Calculated properties

DFT-PBEsol run on AuBiTe (C2/c), (001)-plane biaxial strain: +2.4% (remark: doubtful: it relaxed to a cell whose proportions differ from the given one's by over 8%) finished: elastic strain energy = 7.848 meV per atom, mean in-plane stress (negative in compression) = 2.034 GPa
DFT (r2SCAN) run on La4AgS7 (C2/m), (010)-plane biaxial strain: +1.2% finished: elastic strain energy = 2.047 meV per atom, mean in-plane stress (negative in compression) = 1.128 GPa
PET-OMat-S (machine-learned potential) run on Ag3AsS4 (Pmn21), -1% biaxial strain in the (100) plane finished: elastic strain energy = 0.963 meV per atom, mean in-plane stress (negative in compression) = -0.689 GPa
MACE-MPA-0 (machine-learned potential) run on CsInBiH (P3m1), (0001)-plane biaxial strain: +2% finished: elastic strain energy = 3.307 meV per atom, mean in-plane stress (negative in compression) = 0.760 GPa